| formula | space group | case | theory | result | expt. |
|---|---|---|---|---|---|
| Cu2In2S3Te | C2 | - | PET-MAD-S 1.6+D3(BJ) (machine-learned potential) | min. optical phonon freq. at Γ (imag. as negative) 59.91 1/cm | - |
| Ge3Si7 | Imm2 | +1% uniaxial strain along [010], other dimensions held | SevenNet-l3i5 (machine-learned potential) | min. optical phonon freq. at Γ (imag. as negative) 74.66 1/cm | - |
| trigonal CdBa2F6 | P-3m1 | - | r2SCAN meta-GGA | min. optical phonon freq. at Γ (imag. as negative) -120.9 1/cm; relative permittivity ε_r (electronic contribution, averaged over directions) 2.550; zero-frequency electronic refractive index (directional average) 1.597; extraordinary minus ordinary refractive index 0.008 | - |
| orthorhombic La2S2Se | Immm | - | DFT (PBEsol) | min. optical phonon freq. at Γ (imag. as negative) 50.90 1/cm; relative permittivity ε_r (electronic contribution, averaged over directions) 5.899; lattice thermal conductivity (κ_xx + κ_yy + κ_zz)/3 at 300 K 5.127 W m⁻¹ K⁻¹; directionally averaged lattice thermal conductivity at 300 K without isotope scattering 5.165 W m⁻¹ K⁻¹; zero-frequency electronic refractive index (directional average) 2.429 | - |
| rhombohedral SnTlF3 | R-3 | - | r2SCAN+rVV10 | min. optical phonon freq. at Γ (imag. as negative) 47.36 1/cm | - |
| TiRuW2N4 | Pmm2 | - | MACE-MPA-0 (machine-learned potential) | min. optical phonon freq. at Γ (imag. as negative) 46.20 1/cm | - |
| tetragonal Ta2CO | P4/mmm | - | DFT (PBEsol) | min. optical phonon freq. at Γ (imag. as negative) -142.4 1/cm | - |
| TaNb2S6H3 | Cm | on the lattice of TaNb2Se6H3 | r2SCAN+D3(BJ) | min. optical phonon freq. at Γ (imag. as negative) 140.5 1/cm | - |
| rhombohedral potassium niobium oxide | R3m | under biaxial strain of -1% in the (11-20) plane | DFT (PBEsol) | min. optical phonon freq. at Γ (imag. as negative) 139.5 1/cm; relative permittivity ε_r (electronic contribution, averaged over directions) 5.640; zero-frequency electronic refractive index (directional average) 2.375 | unstrained KNbO3 (Amm2): electronic permittivity = 4.69; unstrained KNbO3 (amorphous): refractive index = 2.119 (barrier layer amorphised by He ion implantation, waveguide mode profiling) |
| Ag2ZrCl6 | R-3 | -2% biaxial strain in the (0001) plane | PET-MAD-S 1.6+D3(BJ) (machine-learned potential) | min. optical phonon freq. at Γ (imag. as negative) 37.29 1/cm | - |
| C15 TiCo2 | Fd-3m | - | WC | min. optical phonon freq. at Γ (imag. as negative) -56.30 1/cm | - |
| trigonal IrAgK2Cl6 | P-3m1 | - | MACE-MPA-0 (machine-learned potential) | min. optical phonon freq. at Γ (imag. as negative) -30.32 1/cm | - |